Computed values

| Crystal | System | Method | Remark | ΔE relative to wurtzite [meV per formula unit] |
|---|---|---|---|---|
| layered hexagonal (held flat) AlN with Nd on 16.7% of the cation sites | stress-free, one quasi-random Al40Nd8N48 cell | PBEsol | not checked against measurements | 250.6 |